Calculations on thermal ALD of CoSi2 on Si-terminated CoSi2(111) from Co(CH2CHCH2)(CO)3, then SiH2I2 (doses: 10 Pa for 2 s then 100 Pa for 10 s, with 5 s purges) with a mean-field microkinetic model on r²SCAN+rVV10//rev-vdW-DF2 (worse than guessing on published processes) (remark: this model missed its lab check; growth from the precursor alone may be false; the model has no sink for the precursor's carbon, so any that stays limits growth; no growth of CoSi2, with solid C favoured; that may be false, as this functional puts deposition too far uphill; not yet steady; may be a numerical spike; a gap in growth may be false, as a full layer can jam in the model) yield a net growth per cycle (GPC) of Co at 300 °C of 0.065 atoms/nm² and a net growth per cycle (GPC) of Si at 300 °C of 0.064 atoms/nm².
Calculations on CoSi thermal ALD with alternating CoH(PF3)4 and SiH3Cl pulses, CoH(PF3)4 first, on CoSi(100) with mixed Co–Si termination (doses: 10 Pa for 2 s then 100 Pa for 10 s, with 5 s purges) with a mean-field microkinetic model on RPBE//rev-vdW-DF2 (worse than guessing on published processes) (remark: this model missed its lab check; growth from the precursor alone may be false; no growth of CoSi; that may be false, as this functional puts deposition too far uphill) yield a net growth per cycle (GPC) of Co at 100 °C of 0.00 atoms/nm², a net growth per cycle (GPC) of Si at 100 °C of 0.00 atoms/nm², a net growth per cycle (GPC) of Co at 200 °C of 0.00 atoms/nm², a net growth per cycle (GPC) of Si at 200 °C of 0.00 atoms/nm², a net growth per cycle (GPC) of Co at 300 °C of 0.00 atoms/nm² and a net growth per cycle (GPC) of Si at 300 °C of 0.00 atoms/nm².